| crystal | case | theory | remark | result |
|---|---|---|---|---|
| Ag 5-mer on clean Ge(100) reconstructed p(2×2) with buckled dimers | most stable structure located, not reacted with the substrate | r²SCAN+rVV10 | this method missed its lab check; may include a change of the surface itself | −E_form per atom of the adsorbed cluster, relative to isolated adatoms (positive = stable) 0.39 eV |
| 2-atom Ag cluster on the bare m-HfO2(-111) surface | most stable structure located, not reacted with the substrate | r²SCAN+rVV10 | this method missed its lab check | −E_form per atom of the adsorbed cluster, relative to isolated adatoms (positive = stable) 0.85 eV; dissociation energy for loss of one atom as an isolated adatom 1.69 eV; ΔE per atom relative to bulk metal 1.34 eV; Eb/n relative to isolated gas-phase atoms (positive = bound) 1.83 eV |
| a 2-atom Ta cluster on hydroxylated α-Al2O3(0001), with 15.3 bridging OH per nm² | lowest form found, unreacted with the surface | DFT-PBEsol | the same calculation in r2SCAN+rVV10 missed its lab check; rests on an intact structure that is metastable against reacting with the surface; a cluster reacted with the surface in this method | −E_form per atom of the adsorbed cluster, relative to isolated adatoms (positive = stable) 2.14 eV; dissociation energy for loss of one atom as an isolated adatom 4.28 eV; ΔE per atom relative to bulk metal 5.16 eV; Eb/n relative to isolated gas-phase atoms (positive = bound) 3.78 eV |
| a 6-atom Sb cluster on α-cristobalite SiO2(101) with 4.9 F per nm² | lowest form found, unreacted with the surface | rev-vdW-DF2 | the same calculation in r2SCAN+rVV10 missed its lab check | −E_form per atom of the adsorbed cluster, relative to isolated adatoms (positive = stable) 2.29 eV; dissociation energy for loss of one atom as an isolated adatom 2.77 eV; Eb/n relative to isolated gas-phase atoms (positive = bound) 2.45 eV; energy to split into supported clusters of 4 and 2 atoms 1.15 eV; energy to split into supported clusters of 3 and 3 atoms 2.72 eV |
| Sb_3 on clean β-Mo2N(001) | most stable structure located, not reacted with the substrate | RPBE | the same calculation in r2SCAN+rVV10 missed its lab check | −E_form per atom of the adsorbed cluster, relative to isolated adatoms (positive = stable) -0.59 eV; dissociation energy for loss of one atom as an isolated adatom -0.18 eV; Eb/n relative to isolated gas-phase atoms (positive = bound) 3.23 eV |
| Co 4-mer on clean Si(100) reconstructed p(2×2) with buckled dimers | most stable structure located, not reacted with the substrate | rev-vdW-DF2 | the same calculation in r2SCAN+rVV10 missed its lab check; an atom lies within the surface; rests on an intact structure that is metastable against reacting with the surface; its magnetic state differs between methods; the flat form isn't level | −E_form per atom of the adsorbed cluster, relative to isolated adatoms (positive = stable) 0.24 eV; dissociation energy for loss of one atom as an isolated adatom 1.14 eV; ΔE per atom relative to bulk metal 0.59 eV; Eb/n relative to isolated gas-phase atoms (positive = bound) 4.58 eV; energy to split into supported clusters of 2 and 2 atoms 1.28 eV |
| Ta_3 on TiN(111) with the next N plane completely substituted by NH groups | most stable structure found, including reactions with the surface | DFT-PBEsol | the same calculation in r2SCAN+rVV10 missed its lab check; it reacts with the surface, and a lower structure may well be missing; an idealized termination | −E_form per atom of the adsorbed cluster, relative to isolated adatoms (positive = stable) -0.15 eV; ΔE per atom relative to bulk metal 0.27 eV; Eb/n relative to isolated gas-phase atoms (positive = bound) 8.66 eV |
| Sb cluster with 3 atoms on Ru(0001) | most stable structure located, not reacted with the substrate | r²SCAN+rVV10 | this method missed its lab check | −E_form per atom of the adsorbed cluster, relative to isolated adatoms (positive = stable) 0.04 eV; dissociation energy for loss of one atom as an isolated adatom 0.09 eV; Eb/n relative to isolated gas-phase atoms (positive = bound) 4.75 eV |
| a 5-atom Ir cluster on Ta(110) | lowest form found, unreacted with the surface | RPBE | the same calculation in r2SCAN+rVV10 missed its lab check | −E_form per atom of the adsorbed cluster, relative to isolated adatoms (positive = stable) -0.17 eV; dissociation energy for loss of one atom as an isolated adatom -0.16 eV; ΔE per atom relative to bulk metal -0.91 eV; Eb/n relative to isolated gas-phase atoms (positive = bound) 7.44 eV |
| 3-atom Ag nanocluster on ML h-BN | most stable structure located, not reacted with the substrate | DFT-PBEsol | the same calculation in r2SCAN+rVV10 missed its lab check | −E_form per atom of the adsorbed cluster, relative to isolated adatoms (positive = stable) 1.07 eV; dissociation energy for loss of one atom as an isolated adatom 1.10 eV; ΔE per atom relative to bulk metal 1.89 eV; Eb/n relative to isolated gas-phase atoms (positive = bound) 1.20 eV |
| Ti cluster with 4 atoms on W(110) | most stable structure located, not reacted with the substrate | r²SCAN+rVV10 | this method missed its lab check | −E_form per atom of the adsorbed cluster, relative to isolated adatoms (positive = stable) 0.16 eV; dissociation energy for loss of one atom as an isolated adatom 0.31 eV; ΔE per atom relative to bulk metal -0.43 eV; Eb/n relative to isolated gas-phase atoms (positive = bound) 5.30 eV; energy to split into supported clusters of 2 and 2 atoms 0.58 eV |
| a 3-atom Rh cluster on bare RuO2(110) | lowest form found, unreacted with the surface | r²SCAN+rVV10 | this method missed its lab check; the slab's magnetism may be an artefact; its magnetic state differs between methods | −E_form per atom of the adsorbed cluster, relative to isolated adatoms (positive = stable) 0.85 eV; dissociation energy for loss of one atom as an isolated adatom 1.61 eV; ΔE per atom relative to bulk metal 1.69 eV; Eb/n relative to isolated gas-phase atoms (positive = bound) 4.09 eV |
| homoepitaxial Co cluster of 2 atoms on Co(0001) | most stable structure located, not reacted with the substrate | RPBE | the same calculation in r2SCAN+rVV10 missed its lab check | −E_form per atom of the adsorbed cluster, relative to isolated adatoms (positive = stable) 0.08 eV; dissociation energy for loss of one atom as an isolated adatom 0.16 eV; ΔE per atom relative to bulk metal 0.91 eV; Eb/n relative to isolated gas-phase atoms (positive = bound) 3.44 eV |
| a 6-atom Al cluster on θ-TaN(0001), with a full layer of NH in the places of the next N | lowest form found, unreacted with the surface | RPBE | the same calculation in r2SCAN+rVV10 missed its lab check; a lower flat form between the capping groups may have been missed; a cluster changed between flat and heaped in this method; the flat form may be barely stable, or a saddle; an idealized termination | −E_form per atom of the adsorbed cluster, relative to isolated adatoms (positive = stable) -0.39 eV; dissociation energy for loss of one atom as an isolated adatom -0.57 eV; ΔE per atom relative to bulk metal 0.58 eV; Eb/n relative to isolated gas-phase atoms (positive = bound) 2.58 eV; energy to split into supported clusters of 3 and 3 atoms -0.17 eV |
| Al_2 on clean β-Si3N4(0001) | most stable structure located, not reacted with the substrate | HSE06+D3(BJ)//r²SCAN+rVV10 | the same calculation in r2SCAN+rVV10 missed its lab check; the program warned about an electronic state; the surface is metastable, as it has a lower form | −E_form per atom of the adsorbed cluster, relative to isolated adatoms (positive = stable) -0.66 eV; dissociation energy for loss of one atom as an isolated adatom -1.33 eV |
| Cu_4 cluster supported on a WS2 monolayer | most stable structure located, not reacted with the substrate | r²SCAN+rVV10 | this method missed its lab check | −E_form per atom of the adsorbed cluster, relative to isolated adatoms (positive = stable) 0.87 eV; ΔE per atom relative to bulk metal 1.82 eV; Eb/n relative to isolated gas-phase atoms (positive = bound) 2.31 eV; energy to split into supported clusters of 2 and 2 atoms 1.67 eV |
| a 2-atom In cluster on bare ZrN(100) | lowest form found, unreacted with the surface | r²SCAN+rVV10 | this method missed its lab check | −E_form per atom of the adsorbed cluster, relative to isolated adatoms (positive = stable) 0.26 eV; dissociation energy for loss of one atom as an isolated adatom 0.52 eV; Eb/n relative to isolated gas-phase atoms (positive = bound) 2.85 eV |
| Ti_4 cluster supported on a WSe2 monolayer | most stable structure located, not reacted with the substrate | DFT-PBEsol | the same calculation in r2SCAN+rVV10 missed its lab check | −E_form per atom of the adsorbed cluster, relative to isolated adatoms (positive = stable) 1.60 eV; ΔE per atom relative to bulk metal 2.13 eV; Eb/n relative to isolated gas-phase atoms (positive = bound) 3.69 eV; energy to split into supported clusters of 2 and 2 atoms 3.46 eV |
| a 5-atom Mo cluster on Cu(100) | lowest form found, unreacted with the surface | DFT-PBEsol | the same calculation in r2SCAN+rVV10 missed its lab check; rests on an intact structure that is metastable against reacting with the surface | −E_form per atom of the adsorbed cluster, relative to isolated adatoms (positive = stable) 2.15 eV; dissociation energy for loss of one atom as an isolated adatom 1.87 eV; ΔE per atom relative to bulk metal 1.81 eV; Eb/n relative to isolated gas-phase atoms (positive = bound) 5.31 eV; energy to split into supported clusters of 3 and 2 atoms 1.73 eV |
| a 5-atom Al cluster on bare WC(0001), ending in W | lowest form found, unreacted with the surface | RPBE | the same calculation in r2SCAN+rVV10 missed its lab check; a larger cell may hold a lower, longer shape | −E_form per atom of the adsorbed cluster, relative to isolated adatoms (positive = stable) 0.90 eV; dissociation energy for loss of one atom as an isolated adatom 1.24 eV; ΔE per atom relative to bulk metal -0.52 eV; Eb/n relative to isolated gas-phase atoms (positive = bound) 3.68 eV; energy to split into supported clusters of 3 and 2 atoms 1.29 eV |
| Ti cluster with 2 atoms on Al(111) | most stable structure located, not reacted with the substrate | DFT-PBEsol | the same calculation in r2SCAN+rVV10 missed its lab check | −E_form per atom of the adsorbed cluster, relative to isolated adatoms (positive = stable) 0.70 eV; dissociation energy for loss of one atom as an isolated adatom 1.39 eV; ΔE per atom relative to bulk metal 1.42 eV; Eb/n relative to isolated gas-phase atoms (positive = bound) 4.41 eV |
| a 3-atom Rh cluster on bare Si0.5Ge0.5(100), with buckled dimers (p(2×2)) | lowest form found, including any reaction with the surface | rev-vdW-DF2 | the same calculation in r2SCAN+rVV10 missed its lab check; an atom lies within the surface; may include a change of the surface itself; it reacts with the surface, and a lower structure may well be missing | −E_form per atom of the adsorbed cluster, relative to isolated adatoms (positive = stable) 0.79 eV |
| adsorbed Cu4 cluster on fully H-capped 4H-SiC(0001) (one Si–H bond per top-layer Si) | most stable structure located, not reacted with the substrate | r²SCAN+rVV10 | this method missed its lab check; rests on an intact structure that is metastable against reacting with the surface | −E_form per atom of the adsorbed cluster, relative to isolated adatoms (positive = stable) 1.33 eV; dissociation energy for loss of one atom as an isolated adatom 1.86 eV; ΔE per atom relative to bulk metal 2.06 eV; Eb/n relative to isolated gas-phase atoms (positive = bound) 2.07 eV; energy to split into supported clusters of 2 and 2 atoms 1.70 eV |
| Cu4 adsorbed on single-layer 1T-PtSe2 | most stable structure located, not reacted with the substrate | HSE06+D3(BJ)//r²SCAN+rVV10 | the same calculation in r2SCAN+rVV10 missed its lab check | −E_form per atom of the adsorbed cluster, relative to isolated adatoms (positive = stable) 0.43 eV; Eb/n relative to isolated gas-phase atoms (positive = bound) 2.18 eV; energy to split into supported clusters of 2 and 2 atoms 1.12 eV |
| Pt4 cluster on defective freestanding 1L-MoS2, with 1 of every 16 top-face S atoms missing | most stable structure located, not reacted with the substrate | rev-vdW-DF2 | the same calculation in r2SCAN+rVV10 missed its lab check; each separated part has a vacancy of its own | −E_form per atom of the adsorbed cluster, relative to isolated adatoms (positive = stable) -1.13 eV; dissociation energy for loss of one atom as an isolated adatom -0.99 eV; energy to split into supported clusters of 2 and 2 atoms 0.05 eV |
| 4-atom Au cluster on the bare AlN(10-10) surface | most stable structure located, not reacted with the substrate | HSE06+D3(BJ)//r²SCAN+rVV10 | the same calculation in r2SCAN+rVV10 missed its lab check; a larger cell may hold a lower, longer shape | −E_form per atom of the adsorbed cluster, relative to isolated adatoms (positive = stable) 0.76 eV; Eb/n relative to isolated gas-phase atoms (positive = bound) 2.96 eV; energy to split into supported clusters of 2 and 2 atoms 0.44 eV |